First-principles data

[HSE06] ordered SrSe1.5S1.5 (space group P1, No. 1) (remark: doubtful: it includes the strain energy of another functional's geometry): mixing energy relative to SrSe3 and SrS3 in the Pc structure = 3.765 meV per atom